Computed values

Compound  Case  Method  Remark  Result
Ru(0001), with a quarter layer of O in hcp hollows (2×2)  surface Ru atom (bonded to H and 9 Ru, and to Si of the adsorbate; 1.1 Å below the adsorbate-free surface's top heavy atom) beside reacted SiH2(NEt2)2 (split into C8H20N2Si (on O and Ru) and 2 × H (on Ru)), coverage 0.57 per nm²  PBEsol ΔSCF on r2SCAN+rVV10 geometries  its lab check passed, but had no case like this; other products may be lower  E_B(Ru 3d5/2) (E_F = 0, calibrated to one experimental line) 279.88 eV; E_B(Ru 3d5/2) − E_B(substrate Ru 3d5/2) -0.12 eV
SiCl₂OC(CH₃)(CHC(CH₃)(O))* → SiClOC(CH₃)(CHC(CH₃)(O))* + Cl* on Co/Si-terminated CoSi₂(110)  -  rev-vdW-DF2  -  r(Si···Cl) of the scissile bond in the transition structure 2.51 Å; modulus of the imaginary harmonic frequency of the transition structure on a rigid slab 107 cm^-1; net charge on the adsorbate at the saddle point (Bader partitioning) -1.71 e; change in forward activation energy on including zero-point energy 0.00 eV